With HSE06 on r2SCAN geometries, we obtain for a Zn atom (bonded to 4 O; 2.83 Å from the defect) at an O vacancy (charge +2; the missing O was bonded to 1 In, 1 Ga and 2 Zn; nearest metals Ga at 2.4 Å, In at 2.5 Å, Zn at 2.5 Å, Zn at 2.8 Å and Ga at 3.2 Å) in amorphous InGaZnO4 with a low mass density of 5.53 g cm⁻³ (remark: such values missed their lab check; a learned potential made the glass) a nuclear quadrupole coupling constant C_Q of ⁶⁷Zn of -27.7 MHz. With r2SCAN with semicore states, we obtain for a Zn atom (bonded to 4 O at 1.91 to 2.05 Å) in a-Ga-Zn-O (cation ratio Ga:Zn = 1:5) (defect-free quenched configuration #1) (remark: such values missed their lab check; a learned potential made the glass; the sign means little, as η is near 1) a nuclear quadrupole coupling constant C_Q of ⁶⁷Zn of 23.2 MHz. Calculations on a Zn atom (bonded to 4 O at 1.97 to 2.10 Å) in a-In-Zn-O (cation ratio In:Zn = 1:3) (defect-free quenched configuration #3) with HSE06 on r2SCAN geometries (remark: such values missed their lab check; a learned potential made the glass) yield a nuclear quadrupole coupling constant C_Q of ⁶⁷Zn of 16.7 MHz. Calculations on a Zn atom (bonded to 5 O at 2.00 to 2.34 Å) in amorphous phase of In-Ga-Zn-O with 10:1:1 cation stoichiometry (defect-free quenched configuration #3) with LAK on r2SCAN geometries (remark: such values missed their lab check; a learned potential made the glass) yield a nuclear quadrupole coupling constant C_Q of ⁶⁷Zn of -8.4 MHz. With LAK on r2SCAN geometries, we obtain for a Zn atom (bonded to 5 O; 3.59 Å from the defect) at an O vacancy (charge 0; the missing O was bonded to 2 In and 1 Ga; nearest metals In at 1.7 Å, In at 2.3 Å, Ga at 2.4 Å, Ga at 3.1 Å and Zn at 3.5 Å) in amorphous phase of In-Ga-Zn-O with 3:1:2 cation stoichiometry (remark: such values missed their lab check; a learned potential made the glass; it may ionize in a larger cell; the sign means little, as η is near 1) a nuclear quadrupole coupling constant C_Q of ⁶⁷Zn of 24.2 MHz. Calculations on a Zn atom (bonded to 5 O; 3.02 Å from the defect) at an O vacancy holding one H (charge +1; as H on metal; the missing O was bonded to 1 In and 2 Zn; nearest metals Zn at 2.0 Å, Zn at 2.2 Å, In at 2.5 Å, Zn at 3.0 Å and In at 3.1 Å) in amorphous phase of In-Ga-Zn-O with 2:1:3 cation stoichiometry with LAK on r2SCAN geometries (remark: such values missed their lab check; a learned potential made the glass) yield a nuclear quadrupole coupling constant C_Q of ⁶⁷Zn of -21.1 MHz. With LAK on r2SCAN geometries, we obtain for a Zn atom (bonded to 4 O; 2.49 Å from the defect) at interstitial H (charge -1; as a hydroxyl; nearest metals Zn at 2.5 Å, Zn at 2.7 Å, Zn at 2.8 Å, Ga at 2.9 Å and Ga at 3.0 Å) in amorphous Ga-Zn oxide (Ga:Zn = 1:2) (remark: such values missed their lab check; a learned potential made the glass; it may ionize in a larger cell; metals trap two of the electrons, and in HSE06 such forms are almost never as stable as charge +1) a nuclear quadrupole coupling constant C_Q of ⁶⁷Zn of 13.3 MHz. With HSE06 on r2SCAN geometries, we obtain for a Zn atom (bonded to 4 O; 3.03 Å from the defect) at an O vacancy holding one H (charge -1; as H on metal; the missing O was bonded to 1 Ga and 3 Zn; nearest metals Ga at 1.5 Å, Zn at 1.7 Å, Zn at 1.8 Å, Zn at 2.0 Å and Ga at 3.3 Å) in a-Ga-Zn-O (cation ratio Ga:Zn = 1:1) (remark: such values missed their lab check; a learned potential made the glass; metals trap two of the electrons, and in HSE06 such forms are almost never as stable as charge +1; the sign means little, as η is near 1) a nuclear quadrupole coupling constant C_Q of ⁶⁷Zn of -24.0 MHz. With r2SCAN meta-GGA, we obtain for a Zn atom (bonded to 4 O at 1.96 to 2.06 Å) in a-In-Zn-O (cation ratio In:Zn = 1:1) (defect-free quenched configuration #4) (remark: such values missed their lab check; a learned potential made the glass) a nuclear quadrupole coupling constant C_Q of ⁶⁷Zn of 34.6 MHz and a quadrupolar asymmetry parameter ηQ of 0.33. Calculations on a Zn atom (bonded to 4 O at 1.98 to 2.13 Å) in a-In-Zn-O (cation ratio In:Zn = 1:5) (defect-free quenched configuration #1) with HSE06 on r2SCAN geometries (remark: such values missed their lab check; a learned potential made the glass) yield a nuclear quadrupole coupling constant C_Q of ⁶⁷Zn of 21.5 MHz. Calculations on a Zn atom (bonded to 4 O; 2.61 Å from the defect) at interstitial H (charge +1; as a hydroxyl; nearest metals Ga at 2.5 Å, Zn at 2.6 Å, Zn at 2.6 Å, Zn at 2.7 Å and Zn at 2.7 Å) in amorphous In-Ga-Zn oxide (In:Ga:Zn = 1:3:2) with LAK on r2SCAN geometries (remark: such values missed their lab check; a learned potential made the glass) yield a nuclear quadrupole coupling constant C_Q of ⁶⁷Zn of -12.0 MHz. With LAK on r2SCAN geometries, we obtain for a Zn atom (bonded to 4 O; 2.58 Å from the defect) at interstitial H (charge -1; as a hydroxyl; nearest metals Zn at 2.4 Å, Ga at 2.5 Å, Zn at 2.6 Å, Ga at 2.7 Å and Zn at 2.7 Å) in amorphous In-Ga-Zn oxide (In:Ga:Zn = 1:2:1) (remark: such values missed their lab check; a learned potential made the glass; it may ionize in a larger cell; metals trap two of the electrons, and in HSE06 such forms are almost never as stable as charge +1; the sign means little, as η is near 1) a nuclear quadrupole coupling constant C_Q of ⁶⁷Zn of -22.3 MHz. With HSE06 on r2SCAN geometries, we obtain for a Zn atom (bonded to 4 O; 3.14 Å from the defect) at interstitial H (charge -1; as a hydroxyl; nearest metals Ga at 2.4 Å, Ga at 2.5 Å, In at 2.6 Å, Zn at 3.0 Å and In at 3.1 Å) in amorphous In-Ga-Zn oxide (In:Ga:Zn = 5:1:3) (remark: such values missed their lab check; a learned potential made the glass; it may ionize in a larger cell; metals trap two of the electrons, and in HSE06 such forms are almost never as stable as charge +1; includes a lasting rearrangement of the glass) a nuclear quadrupole coupling constant C_Q of ⁶⁷Zn of 11.8 MHz. Calculations on a Zn atom (bonded to 4 O at 1.92 to 2.09 Å) in amorphous phase of In-Ga-Zn-O with 1:1:2 cation stoichiometry (defect-free quenched configuration #5) with r2SCAN with semicore states (remark: such values missed their lab check; a learned potential made the glass; the sign means little, as η is near 1) yield a nuclear quadrupole coupling constant C_Q of ⁶⁷Zn of -14.3 MHz. With LAK on r2SCAN geometries, we obtain for a Zn atom (bonded to 5 O; to 4 O without the defect; 2.64 Å from the defect) at interstitial H (charge -1; as a hydroxyl; nearest metals In at 2.5 Å, Zn at 2.6 Å, In at 2.7 Å, In at 2.7 Å and In at 3.0 Å) in amorphous phase of In-Ga-Zn-O with 4:1:1 cation stoichiometry (remark: such values missed their lab check; a learned potential made the glass; it may ionize in a larger cell; metals trap two of the electrons, and in HSE06 such forms are almost never as stable as charge +1) a nuclear quadrupole coupling constant C_Q of ⁶⁷Zn of -24.0 MHz. Calculations on a Zn atom (bonded to 4 O; 3.65 Å from the defect) at an O vacancy (charge 0; the missing O was bonded to 1 Ga and 2 Zn; nearest metals Zn at 1.5 Å, Ga at 1.6 Å, Zn at 1.8 Å, Zn at 3.4 Å and In at 3.6 Å) in amorphous phase of In-Ga-Zn-O with 1:1:4 cation stoichiometry with r2SCAN meta-GGA (remark: such values missed their lab check; a learned potential made the glass) yield a nuclear quadrupole coupling constant C_Q of ⁶⁷Zn of 9.4 MHz and a quadrupolar asymmetry parameter ηQ of 0.75.